Computed values

compound	space group	functional	remark	energy of mixing ΔE<sub>mix</sub> (reference states: RhPt<sub>4</sub> and IrPt<sub>4</sub>, both in space group I4/m) [meV per atom]
Ir2RhPt12	I4/m	vdW-DF	doubtful: it includes the strain energy of another functional's geometry	-1.014